{"formula": "pyrite PtN2", "case": "manganese substitutional on platinum, doped with 25% manganese", "xc": "hybrid DFT (HSE06)", "length of lattice vector a [Å]": 4.768, "⟨d⟩ from the doped site to its 6 NNs [Å]": 2.058, "relative change in mean atomic volume [%]": -0.936}
{"formula": "intermetallic W4CoCuAl10", "sg": "Pmmm", "case": "germanium substitutional on aluminum (next to 6 Al, 1 Co, 1 Cu and 4 W), doped with 10% germanium", "xc": "DFT-PBEsol", "length of lattice vector a [Å]": 3.726, "b [Å]": 7.534, "unit cell dimension c [Å]": 8.171, "⟨d⟩ from the doped site to its 12 NNs [Å]": 2.756, "relative change in mean atomic volume [%]": -0.140}
{"formula": "Cd4Hg2SeTe5", "sg": "P3m1", "case": "arsenic substitutional on tellurium (site 5 of 5), site fraction 1/15", "xc": "DFT (r2SCAN)", "length of lattice vector a [Å]": 4.569, "unit cell dimension c [Å]": 22.38, "⟨d⟩ from the doped site to its 4 NNs [Å]": 2.576, "relative change in mean atomic volume [%]": -1.504}
{"formula": "tungsten indium oxide WInO4", "sg": "Cmmm", "xc": "DFT (r2SCAN)", "length of lattice vector a [Å]": 6.771, "b [Å]": 7.001, "unit cell dimension c [Å]": 3.046, "density [g/cm^3]": 8.340, "mean nearest-neighbor separation [Å]": 1.979, "min. internuclear distance [Å]": 1.892}
{"formula": "Ca2CdSb2", "sg": "Cmc21", "xc": "hybrid DFT (HSE06)", "length of lattice vector a [Å]": 4.636, "b [Å]": 17.50, "unit cell dimension c [Å]": 7.408, "density [g/cm^3]": 4.820, "mean nearest-neighbor separation [Å]": 2.983, "min. internuclear distance [Å]": 2.835}
{"formula": "intermetallic Ni2AuIn2", "sg": "P4/mbm", "xc": "DFT (r2SCAN)", "length of lattice vector a [Å]": 6.900, "unit cell dimension c [Å]": 3.363}
{"formula": "Cr2AlC", "sg": "R-3m", "xc": "DFT-PBEsol", "length of lattice vector a [Å]": 2.809, "unit cell dimension c [Å]": 19.26}
{"formula": "hafnium tantalum vanadium carbide HfTa4VC4", "sg": "P2/m", "case": "nitrogen substitutional on carbon (next to 2 Hf, 3 Ta and 1 V), site fraction 1/16", "xc": "DFT (r2SCAN)", "length of lattice vector a [Å]": 5.416, "b [Å]": 3.127, "unit cell dimension c [Å]": 7.633, "⟨d⟩ from the doped site to its 6 NNs [Å]": 2.212, "relative change in mean atomic volume [%]": -0.289}
{"formula": "LiCa3SbO6", "sg": "R-3c", "case": "zinc substitutional on calcium, site fraction 1/12", "xc": "DFT (r2SCAN)", "length of lattice vector a [Å]": 9.390, "unit cell dimension c [Å]": 10.85, "⟨d⟩ from the doped site to its 6 NNs [Å]": 2.375, "relative change in mean atomic volume [%]": 0.503}
{"formula": "intermetallic LaAu7Zn5", "sg": "C2", "case": "indium substitutional on gold (next to 9 Au, 1 La and 4 Zn), site fraction 1/14", "xc": "DFT (r2SCAN)", "length of lattice vector a [Å]": 10.88, "b [Å]": 9.251, "unit cell dimension c [Å]": 5.210, "⟨d⟩ from the doped site to its 14 NNs [Å]": 3.092, "relative change in mean atomic volume [%]": 0.922}
{"formula": "yttrium germanide Y5Ge3", "sg": "P63/mcm", "case": "scandium substitutional on germanium, doped with 16.7% scandium", "xc": "DFT (r2SCAN)", "length of lattice vector a [Å]": 8.624, "unit cell dimension c [Å]": 6.394, "relative change in mean atomic volume [%]": 3.034}
{"formula": "intermetallic FePtPdCu", "sg": "I-4m2", "case": "nickel substitutional on platinum, site fraction 1/8", "xc": "DFT (r2SCAN)", "length of lattice vector a [Å]": 3.929, "unit cell dimension c [Å]": 6.966, "⟨d⟩ from the doped site to its 12 NNs [Å]": 2.634, "relative change in mean atomic volume [%]": -1.057}
{"formula": "intermetallic Cu2Fe3Al3", "sg": "Immm", "xc": "DFT-PBEsol", "length of lattice vector a [Å]": 2.788, "b [Å]": 4.064, "unit cell dimension c [Å]": 16.48, "density [g/cm^3]": 6.679, "mean nearest-neighbor separation [Å]": 2.454, "average distance between Cu and its 14 nearest neighbours [Å]": 2.654}
{"formula": "fct CoPt", "case": "molybdenum substitutional on cobalt, site fraction 1/16", "xc": "DFT-PBEsol", "length of lattice vector a [Å]": 2.660, "unit cell dimension c [Å]": 3.694, "⟨d⟩ from the doped site to its 12 NNs [Å]": 2.659, "relative change in mean atomic volume [%]": 0.900}
{"formula": "LaRh6Si3Sb", "sg": "P-6m2", "case": "lead substitutional on silicon, site fraction 1/9", "xc": "DFT (r2SCAN)", "length of lattice vector a [Å]": 7.265, "unit cell dimension c [Å]": 3.914, "⟨d⟩ from the doped site to its 10 NNs [Å]": 2.875, "relative change in mean atomic volume [%]": 2.660}
{"formula": "Cu3Au-type PdCu3", "case": "molybdenum substitutional on palladium, doped with 12.5% molybdenum", "xc": "DFT (r2SCAN)", "length of lattice vector a [Å]": 3.676, "⟨d⟩ from the doped site to its 12 NNs [Å]": 2.595, "relative change in mean atomic volume [%]": 0.368}
{"formula": "half-Heusler TiPtGe", "sg": "F-43m", "case": "Y substituting for Pt, 1 in 8", "xc": "DFT (r2SCAN)", "length of lattice vector a [Å]": 6.058, "⟨d⟩ from the doped site to its 8 NNs [Å]": 3.023, "relative change in mean atomic volume [%]": 5.678}
{"formula": "MnHgC4N4Se4", "sg": "P1", "case": "phosphorus substitutional on selenium, site fraction 1/8", "xc": "DFT (r2SCAN)", "length of lattice vector a [Å]": 4.818, "b [Å]": 8.438, "unit cell dimension c [Å]": 8.473, "average distance from the dopant site to its nearest neighbor [Å]": 1.734, "relative change in mean atomic volume [%]": -0.101}
{"formula": "intermetallic Ba3Ag5", "case": "film, in (110) orientation,, around 9 Å in thickness", "xc": "DFT-PBEsol", "length of lattice vector a [Å]": 6.284, "b [Å]": 16.34, "mean nearest-neighbor separation [Å]": 2.939, "thickness excluding van der Waals radii [Å]": 7.879}
{"formula": "intermetallic FePdAl2", "sg": "P4/mmm", "xc": "DFT-PBEsol", "length of lattice vector a [Å]": 2.932, "unit cell dimension c [Å]": 5.881, "density [g/cm^3]": 7.102, "mean nearest-neighbor separation [Å]": 2.500, "min. internuclear distance [Å]": 2.456}
{"formula": "AgCr4MnSe8", "sg": "I-4m2", "case": "Cl substituting for Se (next to 3 Cr and 1 Mn), 1 in 16", "xc": "DFT (r2SCAN)", "length of lattice vector a [Å]": 7.550, "unit cell dimension c [Å]": 10.68, "⟨d⟩ from the doped site to its 4 NNs [Å]": 2.628, "relative change in mean atomic volume [%]": 0.478}
{"formula": "cubic SrTiO3", "sg": "Pm-3m", "case": "gadolinium substitutional on titanium, site fraction 1/8", "xc": "DFT-PBEsol", "length of lattice vector a [Å]": 3.945, "⟨d⟩ from the doped site to its 6 NNs [Å]": 2.096, "relative change in mean atomic volume [%]": 4.226}
{"formula": "intermetallic ScNiAl2", "sg": "Cmcm", "xc": "DFT (r2SCAN)", "length of lattice vector a [Å]": 3.988, "b [Å]": 9.504, "unit cell dimension c [Å]": 6.656, "density [g/cm^3]": 4.150, "mean nearest-neighbor separation [Å]": 2.468, "min. internuclear distance [Å]": 2.415}
{"formula": "rhodium zinc germanide Rh2ZnGe", "sg": "P4/mmm", "xc": "DFT (r2SCAN)", "length of lattice vector a [Å]": 3.005, "unit cell dimension c [Å]": 6.013}